Calculated properties

Al$_{6}$GaP$_{6}$As in R3m by PET-MAD-S 1.6 (machine-learned potential) -> volume 20.8 Å³/atom
BSi2As in I-42d, on the lattice of BSi2P by LDA -> theoretical band gap 0.00 eV
Ni$_{7}$CoTi$_{4}$ in P2/m by PET-OMat-S (machine-learned potential) -> volume 12.4 Å³/atom
WCo4Al3 in I4/mmm, on the lattice of WRu4Al3 by WC -> magnetic moment 0.37 μB/atom
ScYO$_{3}$ in R3c by r2SCAN -> lowest optical phonon at the zone centre (negative if imaginary) 168.5 cm⁻¹, mean lattice thermal conductivity at 300 K 10.67 W/(m K), lattice thermal conductivity across the c axis at 300 K 10.76 W/(m K), lattice thermal conductivity along the c axis at 300 K 10.48 W/(m K), mean lattice thermal conductivity at 300 K with a single isotope of each element 10.67 W/(m K) [lab value: ScYO3 (cubic sesquioxide, Ia-3): thermal conductivity = 4.1 W/(m K) (single crystal, undoped)]
PbB$_{2}$Se$_{3}$S in C2 by SCAN -> theoretical band gap 2.03 eV
VNb$_{3}$Ta$_{2}$ in R$\bar{3}$m by PBEsol -> formation energy 0.09 eV/atom
SnCl$_{3}$Br in Pmn2$_{1}$ by PET-OMat-S+D3(BJ) (machine-learned potential) -> lowest optical phonon at the zone centre (negative if imaginary) 20.20 cm⁻¹
CaNaClBr$_{2}$ in Cmcm by PBEsol -> static dielectric constant 11.1
PbCdSn2S4 in C2/m by PBEsol -> shear modulus (Hill average) 25.37 GPa, Young's modulus (Hill average) 66.42 GPa, Poisson's ratio (Hill average) 0.309, longitudinal speed of sound in a polycrystal 3.883 km/s, transverse speed of sound in a polycrystal 2.041 km/s
AlAg$_{2}$AsS$_{4}$ in P1 by HISS -> bulk modulus 29 GPa
LaBaS$_{2}$F in P4/nmm, +1% biaxial strain in the (100) plane, other dimensions held by revPBE0 -> lowest optical phonon at the zone centre (negative if imaginary) 19.42 cm⁻¹